Calculated properties

PET-MAD-S 1.6 (machine-learned potential) predicts that AgCs2GaF6 (P-3m1) has a bulk modulus B of 21 GPa.

PBEsol predicts that HfTe (hafnium telluride) (P6̄m2, no. 187) has a bulk modulus B of 113 GPa.